First-principles data

Task: estimate the r2SCAN result for ScMg$_5$ [Cmmm].
Answer: C44 39.2 GPa, C55 38.1 GPa and C66 51.5 GPa

Q: What does r2SCAN give for cubic Cs2TlGdF6 [Fm-3m, No. 225]?
A: The μ$_{0M}$ is 0.35 T.